DFT results

We ran optPBE-vdW on a neutral Rh vacancy in tetragonal Ni2RhHf (space group P4/mmm, no. 123) (32-atom simulation cell) and found that its density of states within about 0.4 eV of the Fermi level is 0.830 states/eV per atom, its spin polarisation near the Fermi level is -7.87 %, its net spin moment of the cell is 1.603 μB and its largest spin moment on one atom is 0.101 μB.
We ran rev-vdW-DF2 on a Zn atom occupying a Cu lattice site in cubic Al2CuCo (space group Fm-3m, no. 225) (1-in-8 replacement) and found that its density of states within about 0.4 eV of the Fermi level is 0.508 states/eV per atom.
We ran r2SCAN on K substituting for Sr in BaSrTiNbO6 (space group F-43m) (1 in 4) (remark: doubtful: the k-mesh, or the interpolation on it, may be too coarse) and found that its density of states within about 0.4 eV of the Fermi level is 0.179 states/eV per atom.
When a Cd atom occupying a Ga lattice site in rhombohedral GaZr2C (space group R-3m, no. 166) (with 14.3% cadmium) is calculated with r2SCAN, the density of states within about 0.4 eV of the Fermi level is 0.375 states/eV per atom.